Simulation summary

According to OFR2, a neutral Al vacancy in Ti4AlC2S (P-6m2) (32-atom cell, from the pure elements) (remark: doubtful: it includes the strain energy of another functional's geometry) has a formation energy E<sub>f</sub> of 2.92 eV. At the r2SCAN+D3(BJ) level, neutral O<sub>i</sub> in ZnGa<sub>2</sub>SnN<sub>4</sub> (I-4, no. 82) (40 atoms per supercell, pure elements as reference) shows a formation energy E<sub>f</sub> of 1.41 eV. According to optPBE-vdW, neutral Vac<sub>Sc</sub> (site 2 of 2) in Sc<sub>3</sub>SeS<sub>2</sub> (Immm, no. 71) (30 atoms per supercell, pure elements as reference) (remark: doubtful: it includes the strain energy of another functional's geometry) has a formation energy E<sub>f</sub> of 0.63 eV. At the PBEsol level, neutral Vac<sub>N</sub> (site 1 of 6) in Mg<sub>3</sub>Y<sub>2</sub>Si<sub>3</sub>N<sub>8</sub> (Pm, no. 6) (32 atoms per supercell, pure elements as reference) shows a formation energy E<sub>f</sub> of 2.90 eV. At the PET-OMat-S (machine-learned potential) level, neutral In<sub>Ga</sub> in ordered InGaS<sub>1.5</sub>Se<sub>1.5</sub> (C2, no. 5) (30 atoms per supercell, pure elements as reference) shows a formation energy E<sub>f</sub> of -0.14 eV. According to HSE06, neutral Vac<sub>Co</sub> in CdCoC<sub>2</sub>O<sub>6</sub> (R-3, no. 148) (40 atoms per supercell, pure elements as reference) (remark: doubtful: it includes the strain energy of another functional's geometry) has a formation energy E<sub>f</sub> of 6.52 eV. At the r2SCAN level, neutral Cu<sub>i</sub> in Ba<sub>3</sub>NiSb<sub>2</sub>O<sub>9</sub> (P-3m1, no. 164) (30 atoms per supercell, pure elements as reference) shows a formation energy E<sub>f</sub> of 3.46 eV. At the OFR2 level, neutral Vac<sub>N</sub> (site 3 of 7) in Sc<sub>4</sub>InAl<sub>2</sub>N<sub>7</sub> (Cm, no. 8) (42 atoms per supercell, pure elements as reference) (remark: doubtful: it includes the strain energy of another functional's geometry) shows a formation energy E<sub>f</sub> of 4.26 eV.